Relaxed structures from a DFT study of C on Si's site next to Mg on Si's site in SiC (P63mc); 4H polytype, on the hexagonal site of Si and the quasi-cubic site of Si

They can include metastable forms, forms that only their symmetry keeps from distorting, and reference structures, such as a clean host or a free molecule. Many lattices were held, and may come from another functional. Learned potentials proposed many of the starting structures, and made any amorphous part.

A supercell with the defect (81 C, 1 Mg and 78 Si atoms, charge +1, net moment 3 μB), relaxed in HSE06:
160
Lattice="-6.1558 10.6622 0 7.6948 -2.6655 -10.0772 -12.3116 -5.3311 0" pbc="T T T"
Si -3.081 -5.331 -10.075
Si -0.005 -5.302 -10.053
Si -4.616 -2.669 -10.075
Si -1.524 -2.659 -10.069
Si 7.687 -2.661 -10.073
Si -9.228 -0.002 -10.075
Si -6.175 -0.03 -10.06
Si -3.052 -0.022 -10.053
Si -7.727 2.66 -10.06
Si 1.577 2.664 -10.074
Si 4.618 2.65 -10.073
Si 0.025 5.343 -10.071
C -6.156 -5.331 -8.185
C -3.08 -5.328 -8.185
C -7.693 -2.671 -8.181
C -4.615 -2.669 -8.184
C -1.535 -2.663 -8.186
C 1.538 -2.667 -8.194
C 4.618 -2.665 -8.192
C -9.232 0 -8.185
C -6.157 -0.011 -8.173
C -3.076 -0.01 -8.173
C 0 0.001 -8.192
C 3.076 0 -8.193
C -10.775 2.669 -8.182
C -7.704 2.668 -8.173
C -1.548 2.677 -8.232
C 1.546 2.666 -8.188
C -6.164 5.337 -8.173
C -3.074 5.314 -8.233
C 0.005 5.334 -8.187
C -4.624 2.661 -8.053
Si -4.619 -6.216 -7.553
Si -6.154 -3.557 -7.552
Si -3.075 -3.553 -7.56
Si 0.001 -3.548 -7.552
Si -7.7 -0.896 -7.551
Si -1.532 -0.89 -7.552
Si 1.539 -0.889 -7.562
Si 4.611 -0.89 -7.566
Si -9.242 1.775 -7.551
Si -3.066 1.767 -7.566
Si 0.001 1.781 -7.574
Si 3.079 1.773 -7.555
Si -1.537 4.444 -7.573
Si 1.541 4.442 -7.556
Si -4.621 4.456 -7.567
Si -3.078 7.103 -7.579
Si -0.001 7.11 -7.558
Si -4.619 -0.904 -7.537
Si -6.175 1.765 -7.547
Si -7.709 4.447 -7.538
C -7.715 -6.232 -5.677
C -9.235 -3.559 -5.66
C -3.066 -3.547 -5.67
C -10.775 -0.889 -5.662
C -7.699 -0.894 -5.658
C -1.538 -0.888 -5.661
C 1.53 -0.893 -5.67
C -12.315 1.777 -5.663
C -9.24 1.776 -5.659
C -3.078 1.771 -5.661
C -0.004 1.781 -5.676
C -4.625 4.443 -5.662
C -1.544 4.44 -5.675
C -6.156 7.109 -5.661
C -3.086 7.095 -5.683
C -6.152 -3.563 -5.649
C -4.619 -0.918 -5.626
C -6.171 1.767 -5.642
C -10.778 4.45 -5.65
C -7.721 4.455 -5.627
Si -6.174 -5.343 -5.053
Si -1.551 7.985 -5.055
Si -7.694 -2.669 -5.044
Si -4.598 -2.713 -5.01
Si -1.528 -2.659 -5.041
Si -9.236 -0.001 -5.04
Si -6.159 -0.016 -5.027
Si -3.077 -0.007 -5.039
Si -0.002 0.005 -5.045
Si 3.065 -0.006 -5.049
Si -10.774 2.667 -5.046
Si -7.709 2.67 -5.028
Si -4.623 2.661 -5.047
Si -1.538 2.667 -5.044
Si 1.538 2.666 -5.043
Si -6.163 5.335 -5.039
Si -3.081 5.326 -5.046
Si -0.002 5.331 -5.044
Si -9.264 5.371 -5.011
Si -4.615 7.994 -5.045
C -9.272 -5.344 -3.162
C -10.768 -2.664 -3.15
C -7.684 -2.667 -3.156
C -12.311 0.001 -3.151
C -9.23 0.001 -3.151
C -3.08 -0.002 -3.152
C -0.004 0.007 -3.154
C -13.88 2.632 -3.167
C -10.766 2.672 -3.158
C -4.624 2.657 -3.154
C -1.539 2.666 -3.154
C -12.52 5.208 -3.198
C -6.157 5.33 -3.152
C -3.086 5.317 -3.156
C -4.613 7.992 -3.153
C -4.532 -2.836 -3.076
C -6.141 -0.038 -3.14
C -7.718 2.696 -3.14
C -9.336 5.487 -3.076
C -7.665 8.013 -3.15
Si -10.787 -4.438 -2.518
Si -7.756 -4.431 -2.537
Si -12.308 -1.775 -2.521
Si -9.228 -1.773 -2.522
Si -6.126 -1.839 -2.498
Si -3.024 -1.76 -2.506
Si -13.859 0.868 -2.52
Si -10.767 0.889 -2.523
Si -7.695 0.888 -2.518
Si -4.617 0.882 -2.52
Si -1.536 0.894 -2.52
Si -15.393 3.547 -2.521
Si -12.332 3.488 -2.54
Si -3.082 3.545 -2.522
Si -9.27 3.608 -2.498
Si -6.157 3.555 -2.52
Si -4.609 6.218 -2.519
Si -7.652 6.255 -2.505
Si -6.134 8.898 -2.521
C -10.281 6.501 -2.38
C -10.431 6.414 -0.971
C -12.311 3.332 -0.683
C -14.035 6.326 -0.679
C -10.794 -4.439 -0.621
C -12.307 -1.773 -0.623
C -9.242 -1.762 -0.625
C -6.153 -1.776 -0.616
C -13.857 0.863 -0.623
C -10.762 0.872 -0.626
C -7.688 0.892 -0.625
C -4.613 0.89 -0.625
C -1.531 0.905 -0.625
C -3.077 3.547 -0.625
C -15.383 3.554 -0.62
C -9.229 3.553 -0.616
C -6.148 3.557 -0.625
C -7.623 6.233 -0.623
C -4.594 6.22 -0.623
C -9.186 8.936 -0.624
C -6.14 8.894 -0.623
Mg -12.169 5.407 -0.206
Si -9.16 5.336 -0.051
Si -10.731 8.054 -0.052
Si -13.846 -2.658 0
Si -6.151 0.008 -0.003
Si -3.062 0.03 0
Si -7.683 2.665 -0.002
Si -4.615 2.664 -0.004

A supercell with the defect (81 C, 1 Mg and 78 Si atoms, charge +1, net moment 1 μB), relaxed in HSE06:
160
Lattice="-6.1558 10.6622 0 7.6948 -2.6655 -10.0772 -12.3116 -5.3311 0" pbc="T T T"
Si -3.081 -5.331 -10.075
Si -0.004 -5.301 -10.052
Si -4.616 -2.669 -10.075
Si -1.524 -2.659 -10.069
Si 7.687 -2.661 -10.073
Si -9.228 -0.002 -10.075
Si -6.175 -0.03 -10.06
Si -3.053 -0.021 -10.052
Si -7.727 2.66 -10.06
Si 1.577 2.664 -10.074
Si 4.618 2.65 -10.073
Si 0.025 5.343 -10.071
C -6.156 -5.331 -8.185
C -3.08 -5.328 -8.185
C -7.693 -2.671 -8.182
C -4.615 -2.669 -8.185
C -1.534 -2.663 -8.185
C 1.539 -2.667 -8.194
C 4.618 -2.665 -8.193
C -9.232 0 -8.185
C -6.157 -0.011 -8.173
C -3.076 -0.01 -8.173
C 0 0.001 -8.193
C 3.076 0 -8.193
C -10.775 2.669 -8.182
C -7.704 2.668 -8.173
C -1.549 2.677 -8.232
C 1.546 2.666 -8.188
C -6.164 5.337 -8.173
C -3.074 5.314 -8.233
C 0.005 5.334 -8.187
C -4.624 2.661 -8.054
Si -4.619 -6.216 -7.554
Si -6.154 -3.557 -7.552
Si -3.075 -3.553 -7.56
Si 0.001 -3.548 -7.552
Si -7.7 -0.896 -7.551
Si -1.532 -0.89 -7.552
Si 1.539 -0.889 -7.562
Si 4.611 -0.89 -7.566
Si -9.241 1.775 -7.551
Si -3.067 1.768 -7.566
Si 0.001 1.781 -7.574
Si 3.079 1.773 -7.555
Si -1.537 4.443 -7.573
Si 1.541 4.442 -7.557
Si -4.62 4.455 -7.567
Si -3.078 7.103 -7.579
Si -0.001 7.11 -7.558
Si -4.619 -0.904 -7.538
Si -6.174 1.766 -7.547
Si -7.709 4.447 -7.538
C -7.715 -6.232 -5.677
C -9.235 -3.559 -5.66
C -3.066 -3.547 -5.67
C -10.775 -0.889 -5.662
C -7.699 -0.895 -5.658
C -1.538 -0.888 -5.661
C 1.53 -0.893 -5.669
C -12.315 1.777 -5.664
C -9.24 1.776 -5.659
C -3.077 1.77 -5.661
C -0.005 1.781 -5.676
C -10.778 4.449 -5.651
C -4.625 4.443 -5.662
C -1.544 4.44 -5.675
C -6.156 7.109 -5.661
C -3.086 7.095 -5.682
C -6.153 -3.563 -5.65
C -4.619 -0.918 -5.626
C -6.171 1.767 -5.642
C -7.721 4.455 -5.627
Si -6.175 -5.343 -5.054
Si -1.551 7.985 -5.055
Si -7.694 -2.669 -5.045
Si -4.598 -2.713 -5.011
Si -1.528 -2.659 -5.041
Si -9.236 -0.001 -5.04
Si -6.159 -0.016 -5.028
Si -3.077 -0.007 -5.039
Si -0.002 0.005 -5.045
Si 3.065 -0.006 -5.049
Si -10.774 2.667 -5.046
Si -7.709 2.67 -5.028
Si -4.623 2.66 -5.047
Si -1.538 2.667 -5.044
Si 1.538 2.666 -5.044
Si -6.162 5.335 -5.039
Si -3.081 5.326 -5.046
Si -0.002 5.331 -5.045
Si -9.264 5.371 -5.011
Si -4.615 7.994 -5.045
C -9.271 -5.344 -3.161
C -10.768 -2.664 -3.15
C -7.684 -2.667 -3.157
C -12.31 0.001 -3.152
C -9.23 0.001 -3.151
C -3.079 -0.002 -3.152
C -0.004 0.007 -3.155
C -13.879 2.633 -3.166
C -10.766 2.672 -3.158
C -4.624 2.657 -3.154
C -1.539 2.666 -3.154
C -12.519 5.208 -3.2
C -6.157 5.33 -3.152
C -3.085 5.317 -3.156
C -4.612 7.992 -3.153
C -4.532 -2.836 -3.076
C -6.141 -0.038 -3.14
C -7.718 2.696 -3.14
C -9.336 5.487 -3.076
C -7.664 8.013 -3.15
Si -10.787 -4.438 -2.518
Si -7.754 -4.431 -2.539
Si -12.307 -1.775 -2.521
Si -9.228 -1.773 -2.523
Si -6.126 -1.839 -2.499
Si -3.024 -1.76 -2.506
Si -13.859 0.869 -2.521
Si -10.766 0.889 -2.524
Si -7.694 0.888 -2.518
Si -4.617 0.883 -2.52
Si -1.535 0.893 -2.52
Si -15.392 3.548 -2.521
Si -12.33 3.49 -2.542
Si -3.082 3.546 -2.522
Si -9.27 3.608 -2.499
Si -6.157 3.556 -2.52
Si -4.609 6.219 -2.519
Si -7.651 6.256 -2.505
Si -6.134 8.898 -2.521
C -10.28 6.502 -2.38
C -10.432 6.414 -0.971
C -12.311 3.334 -0.682
C -14.035 6.326 -0.678
C -10.794 -4.439 -0.621
C -12.307 -1.773 -0.624
C -9.241 -1.763 -0.625
C -6.153 -1.776 -0.616
C -13.857 0.863 -0.623
C -10.762 0.872 -0.626
C -7.687 0.892 -0.625
C -4.613 0.89 -0.625
C -1.531 0.905 -0.625
C -3.077 3.547 -0.625
C -15.383 3.554 -0.62
C -9.229 3.553 -0.616
C -6.148 3.557 -0.625
C -7.623 6.233 -0.623
C -4.594 6.22 -0.623
C -9.186 8.936 -0.624
C -6.14 8.894 -0.623
Mg -12.171 5.407 -0.201
Si -9.16 5.335 -0.051
Si -10.731 8.054 -0.052
Si -13.846 -2.658 -0.001
Si -6.151 0.008 -0.003
Si -3.062 0.03 0
Si -7.683 2.665 -0.002
Si -4.615 2.664 -0.004
